First-principles data

r2SCAN+rVV10//rev-vdW-DF2 predicts that H₂ on the Al/Sc-terminated (111) surface of Al₃Sc at an initial N(CH₃)₂ coverage of 4.3 nm⁻² (1.16 nm² cell) (remark: the same calculation in rev-vdW-DF2 missed its lab check on clean surfaces) has an adsorption energy E_ads (negative = bound) of -0.34 eV.
r2SCAN on r2SCAN+rVV10 geometries predicts that a surface Zr atom (bonded to 6 O, and to O of the adsorbate; 1.4 Å below the adsorbate-free surface's top heavy atom) beside adsorbed atomic O on bare monoclinic ZrO2(-111) (coverage 0.75 per nm²) has a Bader charge on Zr in the ground state of 2.64 e and a Bader charge of Zr with the core hole (hole charge included) of 2.68 e.